Compound & Symmetry & Case & Functional & Remark & N↑ − N↓ in the atom's Voronoi cell [electrons] \\
\hline
4H-carborundum & P6$_{3}$mc, no. 186 & ($\mathrm{C_{i}}$–$\mathrm{P_{Si}}$) defect complex, 4H polytype, charge +1, spin 1, on the hexagonal site of Si, about Cs symmetry, nucleus: C with 1 P at 1.82 Å and 3 Si at 1.92 to 1.94 Å, 3.3 Å from the atom with the most spin, mean of 2 alike & r2SCAN on HSE06 geometries & - & 0.033 \\
β-trisilicon tetranitride & - & point defect $\mathrm{Ti_{i}}$, charge +1, spin 3/2, about S6 symmetry, nucleus: Si with 4 N at 1.72 to 1.76 Å, 3.47 Å from the atom with the most spin, mean of 6 alike & PBEsol on HSE06 geometries & - & 0.011 \\
elemental silicon-I & - & vanadium interstitial, charge 0, spin 5/2, about Td symmetry, nucleus: Si with 4 Si at 2.35 to 2.40 Å and 1 V at 2.72 Å, 2.72 Å from the atom with the most spin, mean of 6 alike & r2SCAN on HSE06 geometries & the ground state is unsure & 0.092 \\
ordered Hf$_{0.5}$Zr$_{0.5}$O$_{2}$ & Pc, no. 7 & point defect $\mathrm{F_{O}}$, polar orthorhombic phase, Hf and Zr in alternate (001) planes, charge 0, spin 1/2, on the O site with 1 Hf and 2 Zr at a mean 2.11 Å, about C1 symmetry, nucleus: Zr with 6 O at 2.11 to 2.39 Å and 1 F at 2.20 Å, with the most spin & DD-PBE0 on HSE06 geometries & - & 0.450 \\
zinc-blende Si$_{0.5}$Ge$_{0.5}$ & - & ($\mathrm{v_{Si}}$–$\mathrm{B_{Si}}$) defect complex, an ordered alloy, charge -1, spin 1, about Cs symmetry, nucleus: Ge with 3 Si at 2.42 Å, with the most spin & PBEsol on HSE06 geometries & - & 0.245 \\
baddeleyite-type hafnium(IV) oxide & - & point defect $\mathrm{Ni_{i}}$, charge -1, spin 1/2, about C1 symmetry, nucleus: Hf with 7 O at 2.10 to 2.26 Å and 1 Ni at 2.71 Å, 2.71 Å from the atom with the most spin & DD-PBE0 on HSE06 geometries & this charge is never the stable one & 0.017 \\
α-quartz silicon(IV) oxide & - & ($\mathrm{Cu_{i}}$–$\mathrm{C_{O}}$) defect complex, charge 0, spin 1/2, about C1 symmetry, nucleus: Si with 3 O at 1.63 to 1.65 Å and 1 C at 1.76 Å, 1.76 Å from the atom with the most spin, mean of 2 alike & r2SCAN on HSE06 geometries & - & 0.022 \\
alpha-aluminum(III) oxide & R$\bar{3}$c, no. 167 & point defect $\mathrm{P_{Al}}$, charge -1, spin 1/2, about C3 symmetry, nucleus: P with 3 O at 1.88 to 1.90 Å, part of the defect and with the most spin & r2SCAN on HSE06 geometries & - & 0.667 \\